Simulation summary

Task: estimate the SOGGA result for Zn₃AgKSO₃ (#8) (remark: doubtful: it includes the strain energy of another functional's geometry).
Answer: ΔHf -1.0 eV atom⁻¹

Task: estimate the r²SCAN result for Y2C3N6 (C2/m).
Answer: ΔHf -1.0 eV atom⁻¹

Q: What does SOGGA give for Ge₂Si₅C (#25)?
A: The ΔHf is 0.2 eV atom⁻¹.

Task: estimate the vdW-DF-cx result for Al₂Pt₂Ir (#164).
Answer: ΔHf -0.7 eV atom⁻¹

Q: What does MACE-MPA-0 (machine-learned potential) give for Rb3KNa4S4 (I4mm)?
A: The ΔHf is -1.1 eV atom⁻¹.

Q: What does HSE give for Ru2PtPd (P4/mmm)?
A: The ΔHf is 0.2 eV atom⁻¹.

Q: What does MS2 give for ScPdAs (F-43m)?
A: The ΔHf is -1.0 eV atom⁻¹.

Task: estimate the GGA-PBEsol result for GaIn₂SbAs₂ (#119).
Answer: ΔHf -0.1 eV atom⁻¹

Task: estimate the GGA-PBEsol result for ordered In₀.₂₅Ga₀.₇₅Sb (#6).
Answer: ΔHf -0.1 eV atom⁻¹

Q: What does r²SCAN give for ordered Mg₀.₆Hg₀.₄O (#166)?
A: The ΔHf is -1.8 eV atom⁻¹.

Q: What does GGA-PBEsol give for ZnBaOSe (#156)?
A: The ΔHf is -1.8 eV atom⁻¹.

Q: What does LAK give for Al₂Pd (#225)?
A: The ΔHf is -0.5 eV atom⁻¹.